With DFT-PBEsol, we obtain for YIn3N4 [Pmmm] a density of states within about 0.4 eV of the Fermi energy of 0.030 states/eV per atom.

With DFT-PBEsol, we obtain for tetragonal tungsten silicide (ε_biaxial = -0.5%, strain plane (001)) a density of states within about 0.4 eV of the Fermi energy of 0.131 states/eV per atom.

With DFT-PBEsol, we obtain for vanadium replacing Ti (site 2 of 2) in MnFeTi₂O₆ [R3] (1 out of 8) (remark: not the ground state; doubtful: the average over energy may be far from the value at the Fermi level itself, and can even change the other way) a density of states within about 0.4 eV of the Fermi energy of 0.488 states/eV per atom and a spin polarization near the Fermi level of -55.09 %.

With DFT-r2SCAN, we obtain for ordered Hf₀.₅Ti₀.₅C [R-3m] a density of states within about 0.4 eV of the Fermi energy of 0.138 states/eV per atom.

Calculations on Pb substituting for Sn in Hf3Zr2Sn [Pmm2] (25% Pb) with DFT-PBE yield a density of states within about 0.4 eV of the Fermi energy of 0.905 states/eV per atom.

Calculations on TaSiC₂ [P6₃mc] with MS2 yield a density of states within about 0.4 eV of the Fermi energy of 0.264 states/eV per atom.

With DFT-PBEsol, we obtain for Cl replacing O (site 3 of 4) in SrCaIr₃O₈ [R3m] (1 out of 16) a density of states within about 0.4 eV of the Fermi energy of 0.444 states/eV per atom.

Calculations on a neutral missing Se atom (site 2 of 2) in VSeS [P-6m2] (36-atom simulation cell) with r2SCAN+rVV10 yield a density of states within about 0.4 eV of the Fermi energy of 0.278 states/eV per atom, a spin polarization near the Fermi level of -6.87 %, a net spin magnetisation per cell of 13.19 μ_B and a largest local magnetic moment (spin contribution) of 1.587 μ_B.

Calculations on ordered B₃Al₀.₅In₀.₅P₂As₂ [P1] with PBEsol+D3(BJ) (remark: doubtful: the average over energy may be far from the value at the Fermi level itself, and can even change the other way) yield a density of states within about 0.4 eV of the Fermi energy of 0.104 states/eV per atom.

Calculations on Ta replacing Hf in Hf₂TiN₃ [Immm] (doped with 25% tantalum) with LAK yield a density of states within about 0.4 eV of the Fermi energy of 0.366 states/eV per atom.

With DFT (LDA), we obtain for a neutral H interstitial defect in niobium disilicide [P3₂12] (27-atom simulation cell) (remark: doubtful: the average over energy may be far from the value at the Fermi level itself, and can even change the other way) a density of states within about 0.4 eV of the Fermi energy of 0.312 states/eV per atom.

Calculations on a neutral missing W atom in WGeSi [I4mm] (27-atom simulation cell) with MS2 yield a density of states within about 0.4 eV of the Fermi energy of 0.188 states/eV per atom.

With DFT-PBE, we obtain for BaCaNb2O6 [P4mm] a density of states within about 0.4 eV of the Fermi energy of 0.276 states/eV per atom.

Calculations on RuCoNiPt₂Al₅ [Amm2] with DFT-PBEsol yield a density of states within about 0.4 eV of the Fermi energy of 0.392 states/eV per atom, a spin polarization near the Fermi level of -4.91 % and a largest local magnetic moment (spin contribution) of 0.748 μ_B.

Calculations on YGe3 [C2/c] with DFT-r2SCAN yield a density of states within about 0.4 eV of the Fermi energy of 0.308 states/eV per atom.

With r2SCAN+rVV10, we obtain for Al replacing Ga (6-fold site) in ordered In₀.₅Ga₀.₅Sb [Cm] (1 out of 8) a density of states within about 0.4 eV of the Fermi energy of 0.364 states/eV per atom.